DFT results

Crystal	Symmetry	Method	Formation energy [eV atom⁻¹]
YMg3As3	R-3, no. 148	r2SCAN	-1.03
SnMoO4	Pnna	r2SCAN	-1.87